| formula | space group | case | functional | density of states within about 0.2 eV of the Fermi energy [states/eV per atom] | spin polarization near the Fermi level [%] | maximum local spin moment [μB] |
|---|---|---|---|---|---|---|
| Ba2 O6 Ru1 Ta1 | P4/mmm, no. 123 | +3.6% biaxial strain in the (001) plane, other dimensions held | DFT-LDA | 0.348 | -26.89 | 0.846 |